First-principles data

α-cristobalite SiO2(101) with 4.9 single silanols per nm², reaction O-H* + Zr(NEtMe)4 → O-Zr(NEtMe)3* + HNEtMe (first ligand exchange), 1.63 nm² cell | rev-vdW-DF2//r²SCAN+rVV10 (remark: r2SCAN+rVV10 missed its lab check on barriers; no saddle was found; other bonds change too) | overall barrier (largest rise from any state to a later one, desorption included) 0.31 eV
Ru(0001) with 1.0×10¹⁴ cm⁻² F adsorbed on the terrace, etch step *RuO2 + *F → RuO2F(g) (the Ru is an adatom, and takes F from the terrace), cell area 1.01 nm² | r²SCAN+rVV10 (remark: not checked against measurements; a higher saddle may lie on the way; the open-shell product is less sure) | overall barrier (largest rise from any state to a later one, desorption included) 5.08 eV
Ir(111) with 1.0×10¹⁴ cm⁻² Cl adsorbed on the terrace, etch step *IrCl3 + *Cl → IrCl4(g) (the Ir is an adatom, and takes Cl from the terrace), cell area 1.02 nm² | r²SCAN+rVV10 (remark: not checked against measurements; the open-shell product is less sure) | overall barrier (largest rise from any state to a later one, desorption included) 5.18 eV
OH-covered amorphous HfO2 (6.7 nm⁻²), etch step *Hf + *OH + HI(g) → *Hf-I + H2O(g) (HI turning OH into H2O), cell area 1.19 nm² | RPBE//r²SCAN+rVV10 (remark: not checked against measurements; no saddle was found; one patch of a glass that a learned potential made) | overall barrier (largest rise from any state to a later one, desorption included) 0.16 eV
(110) surface of silicon with every outermost atom terminated by a single hydrogen atom, etch step (*Si)(*SiH)2SiH + HCl(g) → (*Si)(*SiH)2SiCl + H2(g) (HCl replacing H), in-plane cell area of 1.25 nm² | rev-vdW-DF2//r²SCAN+rVV10 (remark: r2SCAN+rVV10 missed its lab check on barriers; includes a rearrangement after desorption) | overall barrier (largest rise from any state to a later one, desorption included) 1.26 eV
Mo(110) with 5.4 Cl per nm² on its terrace, etch step *MoCl2 + *Cl → MoCl3(g) (the Mo is an adatom, and takes Cl from the terrace), 1.12 nm² cell | rev-vdW-DF2//r²SCAN+rVV10 (remark: not checked against measurements; the open-shell product is less sure) | overall barrier (largest rise from any state to a later one, desorption included) 5.25 eV
hydrogen in-diffusion at Rh(111), 1.8 H/nm², most stable site at depth ≤ 2.15 Å → most stable site at 2.15–4.3 Å depth | r²SCAN+rVV10 on rescaled rev-vdW-DF2 geometries (remark: the slab may have a lower magnetic state) | overall barrier (without zero-point energy) 0.61 eV